The (001) surface of YPd (space group Cmcm) (YPd termination above YPd) was studied in DFT (r2SCAN), where its Y surface-atom displacement along the outward normal, referenced to the slab center equals -0.12 Å and its Pd surface-atom displacement along the outward normal, referenced to the slab center equals -0.13 Å.